Computed values

At the PET-OMat-S (machine-learned potential) level, Fe4PtNi3 [P4/mmm] shows an enthalpy of formation of -0.11 eV atom⁻¹.

According to DFT (r2SCAN), Nb4AlC3 [P63/mmc] has an enthalpy of formation of -0.70 eV atom⁻¹.

According to DFT-PBE, HfZrSe4 [I41/a] has an enthalpy of formation of -1.06 eV atom⁻¹.

According to DFT-PBE, TaCu [C2/m] (remark: doubtful: it includes the strain energy of another functional's geometry) has an enthalpy of formation of 0.28 eV atom⁻¹.

At the DFT-PBEsol level, Sr2SnTiO6 [I4/m] shows an enthalpy of formation of -2.80 eV atom⁻¹.

At the DFT (LDA) level, MnP-type NiGe shows an enthalpy of formation of -0.31 eV atom⁻¹.

Experiment gives NaNbO3 (Pbcm) a formation enthalpy of -1315.9 kJ/mol (298 K). According to DFT (r2SCAN), NaNbO3 [R3c] (remark: doubtful: it includes the strain energy of another functional's geometry) has an enthalpy of formation of -2.76 eV atom⁻¹.

At the PET-OMat-S (machine-learned potential) level, Pt3CoGe2Si2 [Pm] shows an enthalpy of formation of -0.52 eV atom⁻¹.

At the DFT (LDA) level, Ni2PdSn [Fm-3m] shows an enthalpy of formation of -0.28 eV atom⁻¹.

According to DFT (LDA), La2TiNbO7 [Ama2] has an enthalpy of formation of -3.50 eV atom⁻¹.

At the DFT (r2SCAN) level, CsTiOSe [Pmm2] (remark: doubtful: it includes the strain energy of another functional's geometry) shows an enthalpy of formation of -1.74 eV atom⁻¹.

At the revPBE level, Mg2LaCu9 [P63/mmc] (remark: doubtful: it includes the strain energy of another functional's geometry) shows an enthalpy of formation of -0.10 eV atom⁻¹.